{"compound": "one Ar atom on free-standing monolayer 1H-WSe2 with two Se vacancies, one in each face and as close as they can be", "method": "transition-state theory on r2SCAN+rVV10", "remark": "not checked against measurements; bonds of the sheet break open; new bonds form within the sheet; rough, by a factor of ten or more; no tunnelling", "base-10 logarithm of the membrane-crossing rate per opening in s⁻¹ from the gas phase at 1 bar and 25 °C": -87.5, "base-10 logarithm of the per-pore translocation prefactor in s⁻¹ from the gas phase at 1 bar and 25 °C": 5.8, "base-10 logarithm of the membrane-crossing rate per opening in s⁻¹ from the gas phase at 1 bar and 400 °C": -35.4, "base-10 logarithm of the per-pore translocation prefactor in s⁻¹ from the gas phase at 1 bar and 400 °C": 6.0}
{"compound": "isolated Si atom on suspended monolayer h-BN with one B monovacancy", "method": "transition-state theory on r2SCAN+rVV10", "remark": "not checked against measurements; only between two bound sites, not for getting free; leaving the opening costs more; rough, by a factor of ten or more; no tunnelling", "decadic logarithm of the rate coefficient in s⁻¹ for surmounting the through-sheet barrier from the landing site at 25 °C": -25.3, "log10 of the prefactor for crossing the barrier through the sheet in s⁻¹, from where it lands, 25 °C": 12.9, "decadic logarithm of the rate coefficient in s⁻¹ for surmounting the through-sheet barrier from the landing site at 400 °C": -4.0, "log10 of the prefactor for crossing the barrier through the sheet in s⁻¹, from where it lands, 400 °C": 12.9}